Simulation summary

LiCuSn2(11-20) surface in P-3m1, No. 164, film thickness 4.2 Å | GGA-PBE | mean distance to the nearest neighbour 2.581 Å | distance between the film's outermost nuclei 2.616 Å | shortest distance between two atoms 2.523 Å